Simulation summary

- alpha-quartz silica (P3_221), point defect Au_i, q = 0, S = 1/2, approximately C1 symmetry: PBEsol on HSE06 geometries (remark: this charge is never the stable one) N↑ − N↓ summed over all Au atoms 0.41 electrons, N↑ − N↓ summed over all O atoms 0.51 electrons, N↑ − N↓ summed over all Si atoms 0.08 electrons